Li$_9$NTe$_3$ (Pm-3m, cubic) by DFT-HSE06 => density 3.446 g/cm³, mean distance to the nearest neighbour 2.357 Å, lattice constant a 6.049 Å, mean distance from the Te site to its 10 nearest neighbours 2.862 Å
YCdAl (P6$_3$/mmc, hexagonal) by DFT-r2SCAN => density 5.531 g/cm³, mean distance to the nearest neighbour 2.885 Å, lattice constant a 4.680 Å, lattice constant c 7.229 Å, mean distance from the Cd site to its 3 nearest neighbours 2.702 Å
Y$_2$Au$_2$ZnHg$_2$ (P-1, triclinic), P-1 order with 25% unlike pairs by DFT-PBEsol => density 11.73 g/cm³, mean distance to the nearest neighbour 2.760 Å, lattice constant a 5.400 Å, lattice constant b 7.536 Å, lattice constant c 8.232 Å
Sc$_3$TlO (Pm-3m, cubic) by DFT-r2SCAN => density 6.725 g/cm³, mean distance to the nearest neighbour 2.406 Å, lattice constant a 4.443 Å, mean distance from the Tl site to its 12 nearest neighbours 3.142 Å
Ge3N (Cmmm) by r2SCAN+rVV10 => density 2.789 g/cm³, mean distance to the nearest neighbour 2.021 Å, lattice constant a 6.989 Å, lattice constant b 12.08 Å, lattice constant c 6.539 Å, mean distance from the Ge site to its 3 nearest neighbours 2.328 Å
Bi$_3$InS$_6$ (R-3m, rhombohedral), R-3m order with 17% unlike pairs by r2SCAN+D3(BJ) => density 6.176 g/cm³, mean distance to the nearest neighbour 2.718 Å, lattice constant a 3.958 Å, lattice constant c 111.1 Å
CaNS3 (R-3) by r2SCAN+D3(BJ) => density 2.582 g/cm³, mean distance to the nearest neighbour 1.918 Å, lattice constant a 6.019 Å, lattice constant c 18.48 Å, mean distance from the N site to its 4 nearest neighbours 1.935 Å
SiGeS4 (P1) by DFT-HSE06 => density 2.697 g/cm³, mean distance to the nearest neighbour 2.155 Å, lattice constant a 7.990 Å, lattice constant b 7.990 Å, lattice constant c 10.48 Å
Ni$_4$Zn$_5$ (I4/mmm, tetragonal) by DFT-r2SCAN => density 8.668 g/cm³, mean distance to the nearest neighbour 2.505 Å, lattice constant a 7.716 Å, lattice constant c 3.615 Å, mean distance from the Ni site to its 12 nearest neighbours 2.553 Å
ZrPdCuIn (F-43m, cubic) by DFT-r2SCAN => density 9.107 g/cm³, mean distance to the nearest neighbour 2.813 Å, lattice constant a 6.497 Å, mean distance from the Pd site to its 8 nearest neighbours 2.813 Å
Pb$_4$H$_6$Cl$_{10}$Si$_4$ (P-1, triclinic), at 4.5 GPa by r2SCAN+D3(BJ) => density 4.600 g/cm³, mean distance to the nearest neighbour 1.930 Å, shortest distance from Cl to its first shell of neighbours 2.032 Å, longest distance from Cl to its first shell of neighbours 2.109 Å, change in volume -23.68 %
ZrCr$_2$B$_4$ (Immm, orthorhombic) by DFT-r2SCAN => density 6.143 g/cm³, mean distance to the nearest neighbour 1.985 Å, lattice constant a 3.045 Å, lattice constant b 3.192 Å, lattice constant c 13.26 Å, mean distance from the Zr site to its 12 nearest neighbours 2.456 Å
rocksalt molybdenum mononitride by DFT-r2SCAN => density 8.998 g/cm³, mean distance to the nearest neighbour 2.165 Å, lattice constant a 4.330 Å, shortest distance from Mo to another atom 2.165 Å; vs lab value: MoN (B1, Fm-3m): a = 4.24 Å (film, after annealing at 6 GPa and 1200 C, minority phase, X-ray diffraction); MoN (hexagonal): density = 9.2 g/cm³ (298 K)
Sc$_3$Au$_2$Ga (P4/mmm, tetragonal) by DFT-PBEsol => density 8.860 g/cm³, mean distance to the nearest neighbour 2.881 Å, lattice constant a 3.338 Å, lattice constant c 10.07 Å, mean distance from the Ga site to its 14 nearest neighbours 3.070 Å
InAl4N2As3 (I-4m2) by DFT-r2SCAN => density 4.464 g/cm³, mean distance to the nearest neighbour 2.192 Å, lattice constant a 3.709 Å, lattice constant c 25.71 Å, mean distance from the N site to its 4 nearest neighbours 2.038 Å
NiCoSi$_4$ (R-3m, rhombohedral) by DFT-r2SCAN => density 5.033 g/cm³, mean distance to the nearest neighbour 2.279 Å, lattice constant a 3.766 Å, lattice constant c 37.07 Å, mean distance from the Ni site to its 8 nearest neighbours 2.325 Å
La$_5$OsSe$_4$ (I4/m, tetragonal) by DFT-r2SCAN => density 6.872 g/cm³, mean distance to the nearest neighbour 2.908 Å, lattice constant a 9.625 Å, lattice constant c 6.264 Å, mean distance from the Os site to its 6 nearest neighbours 2.893 Å
NbV$_4$Rh (F-43m, cubic), +1.5% uniaxial strain along [001] by DFT-r2SCAN => density 7.741 g/cm³, mean distance to the nearest neighbour 2.597 Å, shortest distance from Rh to its first shell of neighbours 2.888 Å, longest distance from Rh to its first shell of neighbours 3.031 Å, mean transverse strain -0.526 %
InAl$_2$B$_5$N$_8$ (P3m1, trigonal) by r2SCAN+D3(BJ) => density 3.169 g/cm³, mean distance to the nearest neighbour 1.659 Å, lattice constant a 2.685 Å, lattice constant c 28.10 Å
CaGeH$_6$ (R-3, rhombohedral) by DFT-PBEsol => density 2.600 g/cm³, mean distance to the nearest neighbour 1.762 Å, lattice constant a 4.540 Å, lattice constant c 12.74 Å, mean distance from the Ca site to its 6 nearest neighbours 2.241 Å
MnCo$_2$Pd$_8$ (C2/m, monoclinic) by DFT-PBEsol => density 11.16 g/cm³, mean distance to the nearest neighbour 2.625 Å, lattice constant a 13.70 Å, lattice constant b 3.830 Å, lattice constant c 6.026 Å, β of the conventional cell 105.5 °
A15 trimolybdenum silicide, -4.5% uniaxial strain along [001] by DFT-r2SCAN => density 9.191 g/cm³, mean distance to the nearest neighbour 2.478 Å, shortest distance from Mo to its first shell of neighbours 2.335 Å, longest distance from Mo to its first shell of neighbours 2.999 Å, mean transverse strain 1.109 %; vs lab value: unstrained Mo3Si (A15, Pm-3n): density = 8.97 g/cm³ (from lattice constants, X-ray)
IrRh$_3$Pt$_{12}$ (Imm2, orthorhombic) by DFT-r2SCAN => density 18.25 g/cm³, mean distance to the nearest neighbour 2.568 Å, lattice constant a 4.326 Å, lattice constant b 15.97 Å, lattice constant c 7.487 Å, mean distance from the Pt site to its first shell of neighbours 2.772 Å
Y$_2$TiPd$_6$ (P6/mmm, hexagonal) by DFT-PBEsol => density 9.080 g/cm³, mean distance to the nearest neighbour 2.702 Å, lattice constant a 7.806 Å, lattice constant c 2.995 Å, mean distance from the Pd site to its 11 nearest neighbours 2.892 Å
TeOCl$_4$ (I4/m, tetragonal) by r2SCAN+rVV10 => density 3.367 g/cm³, mean distance to the nearest neighbour 2.192 Å, lattice constant a 8.585 Å, lattice constant c 3.819 Å, mean distance from the Te site to its first shell of neighbours 1.910 Å
HfNbTe$_4$ (P-3m1, trigonal) by r2SCAN+rVV10 => density 7.518 g/cm³, mean distance to the nearest neighbour 2.840 Å, lattice constant a 3.829 Å, lattice constant c 27.20 Å, mean distance from the Te site to its 3 nearest neighbours 2.840 Å
TiWS$_3$Se (P3m1, trigonal) by r2SCAN+D3(BJ) => density 5.886 g/cm³, mean distance to the nearest neighbour 2.436 Å, lattice constant a 3.276 Å, lattice constant c 24.70 Å, mean distance from the Ti site to its 6 nearest neighbours 2.418 Å
HfZr$_3$SnO$_{10}$ (R3m, rhombohedral) by DFT-r2SCAN => density 7.412 g/cm³, mean distance to the nearest neighbour 2.192 Å, lattice constant a 3.575 Å, lattice constant c 44.38 Å, mean distance from the Sn site to its 8 nearest neighbours 2.200 Å
Nb$_2$Sn$_3$S$_3$Se$_7$ (P3m1, trigonal) by r2SCAN+rVV10 => density 5.555 g/cm³, mean distance to the nearest neighbour 2.625 Å, lattice constant a 3.664 Å, lattice constant c 30.61 Å, mean distance from the Nb site to its 6 nearest neighbours 2.587 Å
KMgCuTe$_2$ (P2/c, monoclinic) by DFT-PBEsol => density 4.175 g/cm³, mean distance to the nearest neighbour 2.742 Å, lattice constant a 8.220 Å, lattice constant b 6.116 Å, lattice constant c 6.595 Å, β of the conventional cell 113.5 °
W$_2$HfS$_5$Te (P3m1, trigonal) by r2SCAN+D3(BJ) => density 7.570 g/cm³, mean distance to the nearest neighbour 2.490 Å, lattice constant a 3.342 Å, lattice constant c 18.92 Å, mean distance from the Hf site to its 6 nearest neighbours 2.507 Å
YVSe4 (I41/a) by DFT-HSE06 => density 5.072 g/cm³, mean distance to the nearest neighbour 2.385 Å, lattice constant a 6.376 Å, lattice constant c 14.68 Å, mean distance from the Se site to its first shell of neighbours 2.274 Å